compound	case	method	remark	result
amorphous In-Ga mixed oxide with a molar In-to-Ga ratio of 3:1	O atom (bonded to 3 In and 1 Ga; 2.44 Å from the defect) at interstitial H (charge -1; as H on metal; nearest metals In at 1.9 Å, In at 1.9 Å, In at 2.4 Å, In at 3.1 Å and In at 3.2 Å)	r2SCAN	such values missed their lab check; a learned potential made the glass; usually not the lowest form at this charge	¹⁷O C_Q -3.67 MHz; electric field gradient asymmetry parameter 0.31
amorphous In-Zn oxide (In:Zn = 1:2)	O atom (bonded to 2 In and 2 Zn; 2.77 Å from the defect) at interstitial H (charge +1; as a hydroxyl; nearest metals Zn at 2.4 Å, Zn at 2.5 Å, Zn at 2.5 Å, In at 2.6 Å and Zn at 2.6 Å)	HSE06 on r2SCAN geometries	such values missed their lab check; a learned potential made the glass	¹⁷O C_Q 2.58 MHz